DFT results

Formula  Space group  Case  Method  Remark  Result
monoclinic ZrO2  P21/c  Ge migration by the interstitial mechanism, path: the lowest for long-range travel within one plane, charge +4  r²SCAN  a rival form or path lies close; not checked against measurements  volume of migration, defined as +∂Em/∂p -3.6 Å3; dE_m/dε for in-plane biaxial strain, (001) plane (ε > 0 in tension) -99 meV/%; strain derivative of the migration barrier for uniaxial stress along [100] (tensile strain positive) 110 meV/%
hexagonal lanthanum oxide  -  Cr-for-La substitution, in its lowest form at each charge  HSE  not checked against measurements  donor level (+1/0) above Ev 2.86 eV; pressure coefficient of ε(+1/0) − EV -16 meV/GPa; pressure coefficient of the energy separation from the (+1/0) level up to the CBM 21 meV/GPa
bare Cu(111) surface  -  F atom (bonded to 2 Cu of the surface) of intact adsorbed IF5, coverage 1.14 per nm²  PBEsol ΔSCF on r2SCAN+rVV10 geometries  not checked against measurements; partly dissociated, with a bond stretched by over 18%  F 1s binding energy plus the adsorbate-free surface's work function, minus the 1s binding energy of F bonded to I in gaseous IF5 at 1.89 Å from its heavy neighbor -4.81 eV
rutile germanium dioxide  -  N-for-O substitution complexed with an O monovacancy, charge +1, atom: O with 3 Ge at 1.76 to 1.87 Å, 3.9 Å from the defect  HSE06 ΔSCF on r2SCAN geometries  such values missed their lab check  O 1s core-level shift (CLS) referenced to the ideal bulk crystal 1.01 eV
the first transition state in the aqueous cleavage of the Si-N bond of Si(NH2)2(OH)-NHSiH3 (a cluster model of silicon nitride) by OH⁻  -  3 further explicit waters, etchant at 1 mol/L, associative path; at this point: Si-O forms  ωB97M-V/SMD//B3LYP-D4  -  Si-N Wiberg bond order (bond to the leaving group) 0.70; intrinsic atomic orbital (IAO) charge on the Si center 1.75 e; IAO charge q(N) of the leaving atom -1.20 e; WBI of the forming Si–O bond 0.19
BPSG (Si28B6P4O75 model, Si:B:P = 14:3:2)  -  reaction Si-O + NH3 → Si-NH2 + H-O of one molecule with one Si-O bond, at one 1.66 Å bond picked for a low transition state, with the attacked Si bonded to 4 O, and the leaving O to 1 P and 1 Si at an angle of 123° to the bond  PBE0-D3(BJ) on r2SCAN+rVV10 geometries  barely checked against measurements; the glass is a bond-switching model; other bonds change too; probably about 0.2 eV too low, to judge by coupled cluster on molecules; includes a lasting rearrangement of the glass  energy of the transition state with respect to the separated reactants (free molecule and glass) 0.18 eV
bare C54-TiSi2(001)  -  C atom (in C4F3; bonded to F and C, and to Si of the surface) of reacted hexafluorobutadiene (split into C4F3 (on Si and Ti) and 3 × F (on Ti)), coverage 0.64 per nm²  r2SCAN+rVV10  the thin slab distorts; the surface is metastable, as it has a lower form; other products may be lower  C–F bond length 1.35 Å; C–C bond length 1.37 Å; C(adsorbate)-Si(surface) bond distance 1.89 Å; height relative to the topmost heavy atom of the surface before adsorption 1.8 Å
Y-Ta co-doped m-Hf0.5Zr0.5O2 (P21/c), 6.25 cat% Y and 6.25 cat% Ta  -  clamped to the polar phase's (001) plane at +2% biaxial strain, in its own lowest orientation, one quasi-random Hf14Zr14Y2Ta2O64 cell  r2SCAN+rVV10  -  crystallographic density 7.913 g/cm³; effective polar phonon wavenumber 341 1/cm
clean TiN(100)  -  full inhibitor layer of trimethoxy(propyl)silane (bound by Si(nPr)(OMe)3 → SiC5H13O2* + CH3O*), 1.78 nm² cell, 1.7 molecules per nm²  r2SCAN+rVV10  its electronic state is in doubt  diameter of the largest gap after removing the most weakly bound molecule 4.1 Å; van der Waals footprint of the molecules as a fraction of the surface area 0.95; largest opening diameter 0.7 Å; mean molecular height above the surface, measured to the topmost atom 4.9 Å
α-alumina  -  As-for-Al substitution, charge +2, no free-carrier scattering, 1e20 defects/cm³  HSE06 (partly with r2SCAN force constants) + T-matrix and Boltzmann transport  the same calculation in r2SCAN missed its lab check on dopants that give free carriers; the defect's scattering is probably a little low  mean phonon scattering rate at 2 THz due solely to defect-induced IFC changes 0.12 ns⁻¹; mean phonon scattering rate at 3 THz due solely to defect-induced IFC changes 0.66 ns⁻¹; mean phonon scattering rate at 4 THz due solely to defect-induced IFC changes 2.4 ns⁻¹; mean phonon scattering rate at 6 THz due solely to defect-induced IFC changes 23 ns⁻¹; mean phonon scattering rate at 8 THz due solely to defect-induced IFC changes 69 ns⁻¹; mean phonon scattering rate at 12 THz due solely to defect-induced IFC changes 120 ns⁻¹
decomposition of surface-bound CCHCCHCHCHCO to surface-bound CCHCHCHCCHC and oxygen adatom on Rh(111)  -  -  RPBE//rev-vdW-DF2  not checked against measurements  reaction energy for separately adsorbed reactants and products -0.03 eV
dissociation of adsorbed Mo(PF3)4 into adsorbed Mo(PF3)3 and PF3 on the Si-terminated Mo3Si(110) surface  -  -  RPBE//rev-vdW-DF2  this method puts whole depositions too far uphill  reaction energy for separately adsorbed reactants and products -1.11 eV